Crystal & System & Functional & Remark & Result \\
\hline
amorphous InGaZnO₄ with an unpassivated surface & etch step *GaF2 + HF(g) → *GaF2-F + H (on 1 O) (HF splitting its H-F bond; once the site has reacted with 2 HF), lateral cell area of 1.16 nm² & r2SCAN+rVV10 & one patch of a glass that a learned potential made & Ga-F separation at the saddle point (bond formed in the reaction) 2.09 Å; F-H separation at the saddle point (bond broken in the reaction) 1.20 Å; lower bound on ν‡, the imaginary frequency at the saddle point 319 1/cm \\
bare GaN(10-10) & etch step *Ga + *NH2 + HF(g) → *Ga-F + NH3(g) (HF turning NH2 into NH3; once the site has reacted with 2 HF), 0.99 nm² cell & r2SCAN+rVV10 & - & Ga-F distance at the transition state (a bond that the reaction forms) 2.07 Å; N-H distance at the transition state (a bond that the reaction forms) 1.32 Å; scissile F–H bond length in the transition structure 1.20 Å; N-Ga distance at the transition state (a bond that the reaction breaks, shorter of two) 2.09 Å; N-Ga distance at the transition state (a bond that the reaction breaks, longer of two) 2.34 Å; ν_imag(TS) (lower bound) 864 1/cm \\